Simulation summary

Formula  Symmetry  System  Theory  Remark  Result
reaction Ir(cod)(Cp)* → Ir(cyclo[CCHCHCHCH])(cod)* + H* on Ir(211) precovered with 5.5 H per nm²  -  1.82 nm² cell, cod: 1,5-cyclooctadiene  harmonic transition-state theory on r2SCAN+rVV10//rev-vdW-DF2  the same calculation in rev-vdW-DF2 missed its lab check on clean surfaces' barriers; an adsorbate's ring lies on the surface, and has nearly left its metal; the barrier may be far too high, as the path may not begin at the reactant's lowest pose; may be too fast, as any rise to the separated fragments isn't counted  base-10 logarithm of the forward reaction rate constant in s⁻¹ at 200 °C 10.0; base-10 logarithm of the forward reaction rate constant in s⁻¹ at 300 °C 10.4; base-10 logarithm of the forward reaction rate constant in s⁻¹ at 400 °C 10.8
chlorinated m-HfO₂(-111), Cl areal density 9.2 × 10¹⁴ cm⁻²  -  reaction Hf* + 4 Cl* + SMe2(g) → Hf vacancy + HfCl4(SMe2)(g) at a top Hf atom (originally bonded to 4 O and 3 Cl), 1.31 nm² cell  rev-vdW-DF2//r2SCAN+rVV10  not checked against measurements; includes the strain of a crowded layer; may include a rearrangement of the surface  net reaction energy per atom removed 0.05 eV
layered hexagonal (held flat) AlN with Mg on 12.5% of the cation sites and Zr on 12.5% of the cation sites, with the dopants filling adjacent basal planes in turn  -  stress-free, Al36Mg6Zr6N48 cell  r2SCAN+rVV10  the same calculation in HSE06 missed its lab check  calculated band gap (counting any defect levels) 2.76 eV
clean AlN(10-10) slab  -  C atom (in C9H24HfN3; bonded to 2 H, N and C; one of 3 alike) of reacted Hf(NEtMe)4 (split into C9H24HfN3 (on Al and N) and C3H8N (on Al)), coverage 0.59 per nm²  HSE06 ΔSCF on r2SCAN+rVV10 geometries  its lab check passed, but had no case like this; other products may be lower  BE(C 1s) relative to E_vac of the surface prior to adsorption (single-line experimental calibration) 290.82 eV
V_O in amorphous In-Hf-Zn-O (In:Hf:Zn = 3:1:2 at. ratio)  -  Fermi level at the conduction band minimum, against ½O2  HSE06 (relaxed in HSE06)  a learned potential made the glass; not checked against measurements  site-to-site variation (standard deviation) of ΔH_f for the defect with charge +2 0.62 eV
wurtzite GaN  P63mc  B on Ga's site next to In on Ga's site, charge +1, spin 1/2, about C1 symmetry, nucleus: Ga with 4 N at 1.91 to 1.93 Å, 1.93 Å from the atom with the most spin  HSE06  -  ⁶⁹Ga nuclear quadrupole coupling eQV_zz/h 12.3 MHz; nuclear quadrupole coupling asymmetry η 0.07; local spin population from Voronoi analysis -0.005 electrons; integrated s spin density inside the atomic PAW sphere -0.005 electrons; PAW-sphere p spin population of the atom -0.011 electrons; atomic d spin population ρ_d (PAW sphere) 0.009 electrons
4H-SiC  -  defect pair of a H interstitial defect and vanadium incorporated on the Si sublattice, on the hexagonal site of Si, net spin 2 μB at charge 0 and 1 μB at charge -1, in a metastable form at charge 0  r2SCAN  a lower electronic state was found; from an extrapolated curve; such values missed their lab check  Franck–Condon shift d_FC in charge state -1, from the geometry of charge state 0 1.53 eV
V_O defect in the interface region of a-La₂O₃ on a-SiO₂  -  5.8 Å into the amorphous La2O3 from interface 2, at a site bonded to 3 La  HSE06  one site in one model; the glass itself may hold the carrier; this method missed its lab check  Fermi level above the amorphous La₂O₃ VBM at which charge states +1 and 0 have equal formation energy 4.25 eV; conduction band minimum of amorphous La₂O₃ minus the (+1/0) charge transition level 0.48 eV; Fermi level above the amorphous SiO₂ VBM at which charge states +1 and 0 have equal formation energy 6.31 eV; conduction band minimum of amorphous SiO₂ minus the (+1/0) charge transition level 1.16 eV
hydroxylated wurtzite ZnO(0001), with 5.6 bridging OH per nm²  -  reaction O-Sn(iPr)(NMe2)2* + H2O → O-Sn(iPr)(NMe2)(OH)* + HNMe2 (co-reactant's ligand exchange; following O-H* + Sn(iPr)(NMe2)3 → O-Sn(iPr)(NMe2)2* + HNMe2; the grafted Sn is bonded to one O and one OH of the surface), 1.08 nm² cell  RPBE//r2SCAN+rVV10  not checked against measurements; the polar slab has an unscreened field  E_ads before reaction (negative = bound) -0.54 eV; reaction energy with both reactants and products at infinite separation -0.95 eV; reaction energy ΔE, separated reactants → separated products, at the most favorable site found -1.99 eV; energy of the adsorbed products relative to the separated reactants, before desorption -0.81 eV; desorption energy of the gas-phase product -0.14 eV
free-standing ZrO₂ slab (parent phase: polar orthorhombic Pca21, orientation: (011), cation layers: 8)  -  polar axis c, with 3 × (O replaced by 2 F) on each face per 38 Å² cell  LDA on r2SCAN+rVV10 geometries  not checked against measurements; includes the effect of the field from its faces' net charge; the bare film is only metastable  ΔE per O → 2 F exchange vs. the bare slab (HF in, H₂O out, negative if favorable) -2.126 eV
individual Al adatom on Ti(0001) at +3% (tensile) in-plane biaxial strain  -  -  transition-state theory on RPBE with PBEsol's prefactor  not checked against measurements  Γ_hop per path in the easiest direction at 25 °C 5.9e+10 s⁻¹; Γ_hop per path in the easiest direction at 100 °C 1.4e+11 s⁻¹
adsorbate-free Ta(110) surface  -  ordered monolayer of the thiol C12H10S (R-SH → RS* + ½ H2, R = biphenyl-4-yl), 5.21 molecules per nm², 2 per cell  optB88-vdW on rev-vdW-DF2 geometries  this kind of calculation missed its lab check; such changes were mostly too negative; noisy by about 0.05 eV  ΔΦ -2.07 eV
initially bare cubic TaN(100), then modified (added F: 10.4 per nm²)  -  recoil ejection of F from the surface, kick along the outward normal to the F atom, which has 1 F-Ta bond to the surface and is outermost, 0.77 nm² cell at 0 K  PBEsol on r2SCAN geometries  not checked against measurements  unrelaxed binding energy of F (cost of removal as a neutral atom, all atoms fixed) 6.12 eV
2H-MoTe₂ (P63/mmc) with a substitutional Ge_Te density of 5.4×10²⁰ cm⁻³ (2.08% of the Te sublattice)  -  bulk layered crystal, periodic array of neutral dopants, at the undoped r2SCAN+rVV10 lattice, no spin-orbit coupling  LAK on r2SCAN+rVV10 geometries  not checked against measurements; one dopant per cell can't show mixed charge states  number of free carriers per dopant atom in the host bands 0.00
amorphous phase of In-Ga-Zn-O with 2:1:3 cation stoichiometry  -  Zn atom (bonded to 4 O at 1.83 to 2.25 Å), defect-free, quenched sample 7  r2SCAN with semicore states  such values missed their lab check; a learned potential made the glass  nuclear quadrupole coupling constant C_Q of ⁶⁷Zn -34.0 MHz
amorphous phase of In-Ga-Zn-O with 2:1:1 cation stoichiometry  -  Zn atom (bonded to 4 O; 3.65 Å from the defect) at an O vacancy (charge 0; the missing O was bonded to 2 In, 1 Ga and 1 Zn; nearest metals Ga at 2.2 Å, Zn at 2.2 Å, In at 2.3 Å, In at 2.6 Å and In at 3.0 Å)  LAK on r2SCAN geometries  such values missed their lab check; a learned potential made the glass; includes a lasting rearrangement of the glass  nuclear quadrupole coupling constant C_Q of ⁶⁷Zn 26.7 MHz
amorphous LaAlO3  -  reaction Al-O + H2O → Al-OH + H-O of one molecule with one Al-O bond, at one 1.75 Å bond picked as typical, with the attacked Al bonded to 4 O, and the leaving O to 2 Al and 2 La at angles of 85°, 121° and 126° to the bond  r2SCAN+rVV10  a learned potential made the glass; other bonds change too  ZPVE contribution to the reactant-complex energy (w.r.t. the infinitely separated molecule and glass) 0.11 eV; zero-point energy correction to the transition-state energy relative to the free gas and the empty glass 0.08 eV; ZPE correction to ΔE_rxn (relative to the separated gas molecule and glass) 0.13 eV
RuSi  Pm-3m  Ag diffusing by the vacancy mechanism, on Ru's site, paired with a vacancy of Ru  r2SCAN  -  QTAIM (Bader) net atomic charge of Ag at the saddle point -0.22 e; local magnetic moment on Ag in the transition state 0 μB; relaxation volume ΔV_rel at the transition state 8.9 Å3; closest Ag-Si contact in the saddle-point configuration 2.59 Å; closest Ag-Ru contact in the saddle-point configuration 2.86 Å
a-In-Ga-O (cation ratio In:Ga = 1:5)  -  O atom (bonded to 3 Ga; 3.38 Å from the defect) at an O vacancy (charge 0; the missing O was bonded to 4 Ga; nearest metals Ga at 1.5 Å, Ga at 2.0 Å, Ga at 2.3 Å, Ga at 2.4 Å and Ga at 3.3 Å)  r2SCAN  such values missed their lab check; a learned potential made the glass  ¹⁷O quadrupolar coupling constant C_Q 5.03 MHz; asymmetry parameter of the nuclear quadrupole interaction 0.24
beta-Ga₂O₃  C2/m  defect pair of a vacancy on the Ga sublattice and Be incorporated on the Ga sublattice, charge -1, spin 1/2, on the Ga site with 4 O at a mean 1.84 Å and the Ga site with 6 O at a mean 2.00 Å, about C1 symmetry  r2SCAN on HSE06 geometries  this charge is never the stable one; the ground state is unsure  total net spin on beryllium atoms 0.00 electrons; total net spin on gallium atoms 0.00 electrons; total net spin on oxygen atoms 1.00 electrons
Si(111), with one Cl on each top Si atom  -  Cl atom (bonded to Si of the surface) of reacted ClF3 (split into Cl (on Si), 2 × F (on Si) and Cl2FSi (with Cl2Si from the slab, with no bond to the surface)), coverage 0.87 per nm²  PBEsol ΔSCF on r2SCAN+rVV10 geometries  not checked against measurements; other products may be lower  Cl 2p3/2 CLS relative to Cl coordinated to 3 F in an isolated ClF₃ molecule -8.22 eV
2H-WSe₂  P6₃/mmc  defect pair of a H interstitial defect and Mo incorporated on the W sublattice, 2H polytype, at the measured lattice, charge +1, Cs symmetry, local vibrational mode: the highest of 3 found about its light atoms  r2SCAN  -  harmonic vibrational frequency 1353 cm^-1; ω_harm (defect H → D) 958 cm^-1
FE Hf₀.₅Zr₀.₅O₂(111) (Pca2_1) between (111)-oriented iridium plates with no voltage across them  -  6 cation planes thick, ordered alloy, fcc Ir strained to fit the film, abrupt single-domain model, polarization counted from cubic fluorite, with 1/2 O removed for each outermost cation at its top interface, at the bottom electrode  PBEsol on r2SCAN+rVV10 geometries  the same calculation in r2SCAN+rVV10 missed its lab check; includes any change in the interface's bonding  change in electron barrier height on polarisation reversal (pointing away from the electrode minus towards it) -0.17 eV
polar orthorhombic (Pca21) ZrO2 with La on 6.25% of the cation sites and compensating vacancies on 1.56% of the O sites  -  (001) film at 0% biaxial strain, one quasi-random Zr30La2O63 cell, uniform polarization reversal with oxygen crossing the cation planes, through Pbcm  LDA  the same calculation in r2SCAN+rVV10 missed its lab check; real films switch at far lower fields  theoretical intrinsic coercivity from the steepest slope of the polarization-reversal path, forward 15.3 MV/cm; E_c,int from the path's maximum slope, backward direction 14.8 MV/cm